Simulation summary

In2NiLa [Cmmm] / MACE-MPA-0 (machine-learned potential) / E_f: -0.44 eV per atom
Au4PO4I [C2/m] / PBE (remark: doubtful: it includes the strain energy of another functional's geometry) / E_f: 0.25 eV per atom
MgSiO3 [Cm] / PBE+D3(BJ) (remark: doubtful: it includes the strain energy of another functional's geometry) / E_f: -2.50 eV per atom [observed: MgSiO3 (phase not stated): formation enthalpy = -1548 kJ/mol, or -3.2098 eV/atom (298 K)]
WMoS2Te2 [P-6m2] / LDA / E_f: -0.58 eV per atom